Calculated properties

crystal & symmetry & case & experiment & theory & remark & result \\
\hline
IrCo2Ni & P3m1 & - & - & DFT-PBEsol & doubtful & density of states N(E) averaged over approximately EF ± 0.4 eV 1.232 states/eV per atom; degree of spin polarisation around EF -27.62 % \\
SrHfSbBi & R3m & (11-20) surface, 8.5 Å film & - & DFT-PBEsol & - & CBM depth below vacuum 3.70 eV \\
cubic CoZrF6 & - & Ta_Zr, 1 in every 4 substituted & - & DFT-r2SCAN & doubtful: the cells may be in different spin or electronic states, so their differences needn't come from the stated change & density of states N(E) averaged over approximately EF ± 0.4 eV 0.280 states/eV per atom \\
InGa3P4 (010) surface & Cm & film 9.8 angstroms in thickness & - & PBE+D3(BJ) & - & VBM depth below vacuum 5.26 eV \\
Ga2PAs (110) surface & Pmc21 & film 3.4 angstroms in thickness & - & DFT-PBE & - & mean NN distance 2.353 angstrom; geometric slab thickness excluding atomic radii 1.970 angstrom; shortest nearest-neighbor distance 2.322 angstrom \\
GaAlAsSb & R3m & Ga_As^{0}, 28-atom simulation cell, with respect to the elemental phases & - & DFT-PBE & doubtful: it includes the strain energy of another functional's geometry & ΔEf 1.86 eV \\
TiTaRu2 & P4/mmm & - & - & DFT-PBE & doubtful: it includes the strain energy of another functional's geometry & E_form -0.54 eV/atom \\
zinc-blende SiC (110) surface & - & film thickness: 9.2 Å, termination: H & - & WC & doubtful: it includes the strain energy of another functional's geometry & γ (relative to bulk and molecular H2) -0.036 J m-2 \\
Si5Ge3 & P-43m & - & - & GFN1-xTB (tight binding) & - & volume per atom 22.8 Å³ per atom \\
Sc4Pd3PtSb4 & P-43m & - & - & DFT-HSE06 & doubtful: it includes the strain energy of another functional's geometry & energy of mixing ΔE_mix (reference states: ScPdSb and ScPtSb, both in space group F-43m) 1.672 meV/atom \\
beta-Ge3N4 (0001) surface & P63/m & film 6.2 angstroms in thickness & - & DFT-PBE & - & calculated band gap 1.23 eV \\
PbGe7 & P3m1 & F_i^{0}, supercell size: 32 atoms & - & DFT-PBE & - & largest displacement magnitude among host-lattice atoms 0.971 angstrom \\
InGaZnO4 & R3m & - & InGaZnO4 (R-3m): band gap = 3.5 eV (single crystal) & DFT (LDA) & - & calculated minimum direct band gap 1.315 eV \\
Co3NiSi8 & Fmmm & Ru_Co (site 2 of 2), 1 in every 6 substituted & - & DFT-PBEsol & - & density of states N(E) averaged over approximately EF ± 0.4 eV 0.317 states/eV per atom \\
WMo2S4Se2 & P3m1 & V_Mo^{0} (next to 6 S), 36-atom simulation cell, with respect to the elemental phases & - & vdW-DF & doubtful: it includes the strain energy of another functional's geometry & ΔEf 6.01 eV \\
Al2Si2O7 (001) surface & C2/c & film 13.2 angstroms in thickness & - & DFT-PBE & - & calculated minimum direct band gap 4.819 eV \\
CdInGaSe4 & I-4 & - & - & PET-OMAD-S+D3(BJ) (machine-learned potential) & - & bulk modulus B0 41 GPa \\
MoSeTe & P63mc & - & - & GLLB-SC & - & electron effective mass 0.54 m_0 \\
ZrTiN2 & R-3m & (11-20) surface, 4.7 Å film & - & DFT-PBE & - & work function Φ 3.02 eV \\
Hf5CP3N & Cm & - & - & LAK & doubtful: it includes the strain energy of another functional's geometry & E_form -1.18 eV/atom \\
SrAl2Si2 & P-3m1 & Ga_Al, 1 in every 12 substituted & - & DFT-PBEsol & - & lattice parameter a 4.177 angstrom; c lattice constant 7.325 angstrom; average nearest-neighbor distance at the 4-coordinate dopant site 2.530 angstrom; per-atom volume change ΔV/V0 -0.107 % \\
MgCu2ZrC2 & P4/mmm & V_C^{0}, supercell size: 24 atoms & - & DFT-PBEsol & - & density of states N(E) averaged over approximately EF ± 0.4 eV 0.503 states/eV per atom \\
Si5C3Ge2 & Cm & V_C^{0} (site 3 of 3), supercell size: 30 atoms & - & DFT-PBE & - & avg. 1NN radial relaxation around the defect (+ outward, − inward) -0.257 angstrom; largest displacement magnitude among host-lattice atoms 1.335 angstrom \\
WMoSe4 & P-6m2 & Sb substituting for Mo, under -1.6% of biaxial strain in the (0001) plane, 1 in 4 & - & PBE+D3(BJ) & - & lattice parameter a 3.227 angstrom; c lattice constant 13.05 angstrom; average nearest-neighbor distance at the 6-coordinate dopant site 2.721 angstrom; per-atom volume change ΔV/V0 1.704 % \\
HfSiO4 (110) surface & I41/amd & film 4.6 angstroms in thickness & - & DFT-PBEsol & doubtful: it includes the strain energy of another functional's geometry & surface formation energy 1.50 J m-2 \\
W2MoSi6 & C222 & - & - & AM05 & doubtful: it includes the strain energy of another functional's geometry & E_form -0.49 eV/atom \\
CoAgCu2Al6 & P3m1 & Mg substituting for Cu (next to 3 Ag and 8 Al), 1 in 6 & - & DFT-PBEsol & - & lattice parameter a 4.177 angstrom; c lattice constant 10.12 angstrom; average nearest-neighbor distance at the 11-coordinate dopant site 2.739 angstrom; per-atom volume change ΔV/V0 2.901 % \\
CSi4 (010) surface & C2/m & film 5.2 angstroms in thickness & - & DFT-r2SCAN & - & density of states N(E) averaged over approximately EF ± 0.2 eV 0.287 states/eV per atom \\
Ni4SiGe3 & P21/m & - & - & DFT-PBEsol & - & E_form -0.42 eV/atom \\
Ga4Al2P5N & C2 & - & - & DFT-r2SCAN & - & static dielectric constant 11.6 \\
Ti2Co3Al3 & R3m & - & - & DFT-PBEsol & - & magnetic moment 0.54 Bohr magnetons per atom \\
AuAgSn2 & P-3m1 & - & - & PET-MAD-S 1.6 (machine-learned potential) & - & E_form -0.04 eV/atom \\